DFT results

formula & symmetry & method & energy of formation [eV/atom] \\
\hline
Ac5GaTe4 & I4/m, no. 87 & r2SCAN+rVV10 & -1.58 \\